DFT results

MgHf3N4 [Pm-3m] | HISS (remark: without LO-TO splitting) | highest zone-center phonon: 573 cm⁻¹
BaCaZn2Sn2 [P-3m1] | DFT (PBEsol) | lowest optical phonon at the zone centre (negative if imaginary): 21.52 cm⁻¹ | resistivity from phonons at 300 K (in the basal plane): 43.59 μΩ cm | resistivity from phonons at 300 K (along c): 99.40 μΩ cm | electron-phonon coupling constant λ: 0.430 | electrons' mean free path at 300 K: 8.399 nm